## gas-phase reaction S(OEt)2 → SH(OEt) + MeCHO
transition-state theory on r2SCAN-D4//PBE0-D3(BJ) results
remark: not checked against measurements
lg(k∞/s⁻¹) at T = 200 °C: -7.2
lg(k∞/s⁻¹) at T = 300 °C: -3.6
lg(k∞/s⁻¹) at T = 400 °C: -1.1

## amorphous 1:3:6 indium-gallium-zinc oxide, Ga atom (neighbours O at 1.83, 1.85 and 1.87 Å; nearest metal Zn at 3.01 Å; 1.8 Å from the defect) with the most spin in its sphere at an O vacancy (charge +1; the missing O was bonded to 1 Ga and 3 Zn; nearest metals Zn at 1.8 Å, Ga at 1.8 Å, Zn at 2.4 Å, Zn at 2.7 Å and Zn at 3.3 Å)
DFT (r2SCAN) results
remark: not checked against measurements; a learned potential made the glass; this method's Ga and In couplings were 30 to 70% too small in two measured radicals; the isotropic part lacks core polarization; this form is never the stable one in HSE06
A_iso(⁶⁹Ga): 1410 MHz
principal hyperfine parameter A_ii(⁶⁹Ga), smallest by absolute value: 1346 MHz
⁶⁹Ga hyperfine principal value (intermediate in magnitude): 1347 MHz
largest-magnitude principal value of the ⁶⁹Ga hyperfine tensor: 1536 MHz

## hydroxylated monoclinic HfO2(-111), with 2.3 terminal OH and 2.3 bridging OH per nm², C atom (bonded to 3 H and C; one of 2 alike) of intact adsorbed AlMe2(OiPr), coverage 0.76 per nm²
PBEsol ΔSCF on r2SCAN+rVV10 geometries results
remark: its lab check passed, but had no case like this
C 1s BE (vs. E_vac of the adsorbate-free surface, one-point calibration to experiment): 289.36 eV

## amorphous Ga-Zn-O with Ga:Zn = 2:1, O atom (neighbours Ga at 1.85 Å (which has 4 O), Ga at 1.88 Å (3 O), Zn at 1.98 Å (4 O); 2.8 Å from the defect) at an O vacancy (charge +1; the missing O was bonded to 3 Ga; nearest metals Ga at 1.6 Å, Ga at 1.9 Å, Ga at 2.1 Å, Zn at 3.2 Å and Ga at 3.2 Å)
LAK on r2SCAN geometries results
remark: not checked against measurements; a learned potential made the glass; this form is never the stable one in HSE06
isotropic component of the ¹⁷O hyperfine tensor: -63.0 MHz
¹⁷O hyperfine tensor eigenvalue closest to zero: -49.2 MHz
¹⁷O HFC tensor principal value of intermediate magnitude: -49.5 MHz
¹⁷O hyperfine principal value (largest in magnitude): -90.3 MHz

## polar orthorhombic (Pca21) HfO2 with C on 3.12% of the cation sites, stress-free, one quasi-random Hf31CO64 cell, single domain, axis 1 the long one and 3 along the polarization as counted from fluorite
DFT (LDA) results
remark: not checked against measurements
C44: 88 GPa
C55: 93 GPa
C66: 130 GPa

## a Si dangling bond (backed by three Si) with N in place of the Si near the interface of Al2O3 on Si(001), 0.9 Å into the Si from interface 1, the upper (001) face of Si against Al2O3
DFT (r2SCAN) results
remark: one site in one model; shallow levels aren't counted
stable defect charge state q from VBM to CBM of Si: 0.00 e

## the gas-phase dissociative electron attachment e⁻ + ScCl2(SH) → ScCl(SH) + Cl⁻
ωB97M-V//ωB97X-D3(BJ) results
remark: not checked against measurements
thermochemical threshold E_th(0 K): 1.53 eV

## beta-Si3N4 (P6_3/m, hexagonal), Pt_{Si}, q = -4, Pt displaced from the lattice site, without electron-phonon scattering, isotropic average
HSE06 (partly with r2SCAN force constants) + T-matrix and Boltzmann transport results
remark: the same calculation in r2SCAN missed its lab check on dopants that give free carriers; the defect's scattering is probably a little low; this method makes the pure crystal's conductivity far too high; a defect's relative effect may be much too large
defect concentration n_d that lowers κ_L by 10% at room temperature: 1.2e+18 per cm³
defect concentration n_d that lowers κ_L by 50% at room temperature: 1.7e+19 per cm³

## isolated P⁰–Ga⁰ atom pair, lowest-energy electronic solution found, vs. two non-interacting atoms
scalar-relativistic r2SCAN results
remark: not checked against measurements
pair interaction energy at an interatomic distance of 0.2 Å: 8828.4 eV
pair interaction energy at an interatomic distance of 0.25 Å: 5519.4 eV
pair interaction energy at an interatomic distance of 0.3 Å: 3588.9 eV
pair interaction energy at an interatomic distance of 0.35 Å: 2412.8 eV
pair interaction energy at an interatomic distance of 0.4 Å: 1686.0 eV
pair interaction energy at an interatomic distance of 0.45 Å: 1222.7 eV

## stack of pseudomorphic Si0.75Ge0.25 on Si(001), interface index 1
hybrid DFT (HSE06) results
remark: this method missed its lab check
valence band offset (VBM of Si0.75Ge0.25 less that of Si): 0.26 eV

## CoCp(CO)2 adsorbed on Si(100)-(2×1), with one NH2 and one H on each dimer, and every NH2 on the same side of the row, coverage 0.85 per nm², intact
r2SCAN+rVV10 results
shortest nonbonded Co···H distance between adsorbate Co and surface H: 2.93 Å
maximum change in Co–C bond length upon adsorption: 0.047 Å
maximum change in C–C bond length upon adsorption: -0.035 Å

## a-InGaZnO4 (low density, 5.53 g/cc), O atom (bonded to 1 In, 1 Ga and 2 Zn; 2.87 Å from the defect) at interstitial H (charge +1; as a hydroxyl; nearest metals In at 2.5 Å, Zn at 2.6 Å, Zn at 2.8 Å, Ga at 2.9 Å and Zn at 3.2 Å)
DFT (r2SCAN) results
remark: such values missed their lab check; a learned potential made the glass
¹⁷O C_Q: 1.87 MHz
EFG asymmetry parameter η: 0.66

## Cu (Fm-3m, cubic), under uniaxial compression along [110], all other stress components relaxed
DFT (r2SCAN) results
remark: past the first instability in r2SCAN
compressive true stress σ_true at 8% compressive strain: 23.8 GPa
compressive true stress σ_true at 10% compressive strain: 34.2 GPa
compressive true stress σ_true at 12% compressive strain: 47.2 GPa
compressive true stress σ_true at 14% compressive strain: 63.2 GPa
compressive true stress σ_true at 16% compressive strain: 82.8 GPa
compressive true stress σ_true at 18% compressive strain: 106.4 GPa

## gas-phase dissociative electron attachment e⁻ + V(vinyl)Cl3 → VCl3 + C2H3⁻
r2SCAN-D4//ωB97X-D3(BJ) results
remark: not checked against measurements
thermochemical threshold E_th(0 K): 1.82 eV

## the aqueous cleavage of the Y-O bond of Y(OH)F(H2O)-OY(OH)2(H2O) (a cluster model of Y2O3) by acid hydrolysis with H3O⁺, 3 further explicit waters, etchant at 1 mol/L, hydrolysis
ωB97M-V/SMD//B3LYP-D4 results
remark: this method missed its lab check; the metal has fewer neighbors than in many solids, so may react far more easily than its film; the metal may hold too few waters; ωB97M-V's barriers on metals are below measured ones; forms with a further bridge, which can be much lower, were left out
ΔE‡_elec(gas) contribution to ΔG‡ (25 °C): 57.6 kJ/mol
continuum solvation contribution to ΔG‡ at 25 °C: -26.6 kJ/mol
zero-point energy contribution to the Gibbs free energy of activation at 25 °C: 4.9 kJ/mol
thermal enthalpy part of the Gibbs energy barrier at 25 °C: -5.7 kJ/mol
−TΔS‡ at 25 °C: 13.7 kJ/mol

## initially unpassivated, dimerized germanium (100) in the buckled p(2×2) structure, after adsorbing 7.8 hydrogen atoms per nm², surface area of 1.28 nm² per cell
r2SCAN+rVV10 results
remark: a rebuilt layer, which a real surface needn't reach
avg. Bader partial charge prior to modification, surface Ge binding 1 added H: 0.07 e
avg. Bader partial charge, surface Ge carrying 1 added H, after modification: 0.31 e
⟨d(Ge–Ge)⟩ of the intact back bonds before modification for surface Ge bonded to 1 of the added H atoms: 2.500 Å
average backbond length to Ge after the modification for surface Ge bound to 1 of the added H (intact backbonds only): 2.467 Å

## transformation of H3PO4 + SiCl(OSiH3)3 into SiCl(OSiH3)2(OP(O)(OH)2) + SiH3(OH) with H2O as the solvent, non-ionized species at 1 mol·L⁻¹ in pure water, solvent not modeled explicitly
ωB97M-V/SMD//B3LYP-D4 results
remark: checked against only a few measurements
Gibbs free energy of reaction at 25 °C: 20.8 kJ/mol
reaction electronic energy: 7.4 kJ/mol

## Si2ON2 (Cmc21), Na on Si's site, in the growth that favours it most, with chemical potentials relative to the elements of -1.18 eV for Na and -1.6 eV for Si
r2SCAN with HSE06 band edges results
remark: not converged with the cell's size; an unsure finite-size correction; not checked against measurements
charge-state -3 formation energy (E_F at the VB maximum): 17.10 eV

## the aqueous cleavage of the Si-H bond of SiH(SiH3)2-H (a cluster model of silicon) by water, 4 further explicit waters, in pure water, an alternative to the lowest path found, direct path with no adduct
PBE0-D3(BJ)/SMD//B3LYP-D4 results
remark: this method missed its lab check
Gibbs free energy barrier at 25 °C (largest rise from the reactants or any preceding minimum): 121.1 kJ/mol

## C (Fd-3m), I on C's site, charge +1, no free-carrier scattering
r2SCAN + T-matrix and Boltzmann transport results
remark: this method missed its lab check on dopants that give free carriers
defect concentration n_d that lowers κ_L by 10% at room temperature: 8e+17 per cm³
defect concentration n_d that lowers κ_L by 50% at room temperature: 1.1e+19 per cm³

## freestanding (110)-oriented tetragonal ZrO2 (P42/nmc) thin film with a thickness of 4 cation layers, H2O adsorbed on both surfaces at 2 per 26 Å² each, indexed to lattice parameters 3.6, 3.6 and 5.2 Å
r2SCAN+rVV10 results
remark: not checked against measurements; sensitive to the arrangement of H; the k-mesh can miss a band edge
ionization energy averaged over both surfaces: 5.96 eV
χ (mean of both faces): 1.21 eV
computed electronic band gap (counting any surface states): 4.74 eV

## Cu3Au (Pm-3m, cubic), coherent (111) twin boundary
LDA on r2SCAN geometries results
remark: not checked against measurements
planar fault energy: 39.5 mJ/m²

## OH-terminated amorphous SiO2 (4.1 OH nm⁻²), reaction O-H* + HfCp2Cl2 → O-Hf(C5H5)2Cl* + HCl (HfCp2Cl2 = dichlorobis(cyclopentadienyl)hafnium) at a full inhibitor layer of acetic acid (bound by AcOH + OH* → C2H3O2* + H2O; 3.4 per nm²), in-plane cell area 1.45 nm², pressure of the gas 10 Pa
transition-state theory on r2SCAN+rVV10 results
remark: not checked against measurements; a spectator ligand has slipped on or left its metal; an unconfirmed saddle; one patch of a glass that a learned potential made; the slab has a lower form; with estimated vibrations
log₁₀ of the Arrhenius prefactor for the surface reaction starting from the adsorbed state, in s⁻¹, at 250 °C: 10.6
lg(k/s⁻¹) for the reaction starting from the adsorbed state, 250 °C: -15.0

## the reaction CH3OH* → CH2OH* + H* on W(110)
harmonic transition-state theory on optB88-vdW//rev-vdW-DF2 results
remark: the same calculation in rev-vdW-DF2 missed its lab check on barriers
log10 of the forward rate coefficient in s⁻¹ at 200 °C: 4.7
log10 of the forward rate coefficient in s⁻¹ at 300 °C: 6.0
log10 of the forward rate coefficient in s⁻¹ at 400 °C: 6.9
base-10 logarithm of the per-site reverse rate constant in s⁻¹ at 300 °C and unit coverages: 1.5
log10 γ at 300 °C, γ = reaction probability per gas-surface collision: -2.5